First-principles data

With DFT-PBEsol, we obtain for K3HCl2 in P-3m1 (-1.5% uniaxial strain along [11-20]) (remark: without LO-TO splitting) a top zone-centre optical mode of 619 cm^-1.
With DFT-PBEsol, we obtain for La2FeZnO6 in R-3 (remark: without LO-TO splitting) a top zone-centre optical mode of 682 cm^-1.
With HSE06+D3, we obtain for Sn3ZnO4 in Amm2 (remark: without LO-TO splitting) a top zone-centre optical mode of 533 cm^-1.
Calculations on ordered HgS0.4Se0.6 in I-4m2 with Stillinger-Weber (force field) (remark: without LO-TO splitting) yield a top zone-centre optical mode of 337 cm^-1.
Calculations on ZnTaF6 in P312 with DFT-PBEsol (remark: doubtful: a missing or small moment may come from starting with too little spin, or none; without LO-TO splitting) yield a top zone-centre optical mode of 509 cm^-1.
With DFT-PBEsol, we obtain for AlB2N2P in I-4m2 (-1.5% [110] uniaxial strain) (remark: without LO-TO splitting) a top zone-centre optical mode of 943 cm^-1.
Calculations on Au3Sn4 in C2/m with hybrid DFT (HSE06) (remark: without LO-TO splitting) yield a top zone-centre optical mode of 144 cm^-1.
Calculations on HfZn3 in P4/mmm with hybrid DFT (HSE06) (remark: without LO-TO splitting) yield a top zone-centre optical mode of 185 cm^-1.
With DFT (LDA), we obtain for BaGa in R-3m (+3% uniaxial strain along [11-20]) (remark: without LO-TO splitting) a top zone-centre optical mode of 223 cm^-1.
Calculations on TiCu3 in Pm-3m with HSE12s (remark: doubtful; without LO-TO splitting) yield a top zone-centre optical mode of 236 cm^-1.
Calculations on Ba2CaAu in P4/mmm with hybrid DFT (HSE06) (remark: without LO-TO splitting) yield a top zone-centre optical mode of 110 cm^-1.
Calculations on WSi5C6 in C222 with GFN1-xTB (tight binding) (remark: without LO-TO splitting) yield a top zone-centre optical mode of 708 cm^-1.
Calculations on cobalt monoboride in Pnma ((010) biaxial strain, ε = +3%) with DFT (r2SCAN) (remark: without LO-TO splitting) yield a top zone-centre optical mode of 775 cm^-1.
With hybrid DFT (HSE06), we obtain for AgPbAlTe3 in Cm (on the lattice of AgCdAlTe3) (remark: without LO-TO splitting) a top zone-centre optical mode of 364 cm^-1.
With PET-OMat-S (machine-learned potential), we obtain for Ga2AlP2As in P-3m1 (remark: without LO-TO splitting) a top zone-centre optical mode of 251 cm^-1.
With HSE06+D3(BJ), we obtain for BaBi2O4 in C2/m (remark: without LO-TO splitting) a top zone-centre optical mode of 685 cm^-1.